Simulation summary

SiTeS in Cc, light: 450, lifetime: 1, gap: HSE06, bands: semilocal by AMSET (on r2SCAN's bands) => electron mobility in the cell 61.9 cm²/Vs, hole mobility (μ_h) of the cell's absorber 49.6 cm²/Vs
LiBaSr2Sc2GaAs2O5 in Cmme by AMSET (on r2SCAN's bands) => electron mobility in the cell 13.6 cm²/Vs, hole mobility (μ_h) of the cell's absorber 14.1 cm²/Vs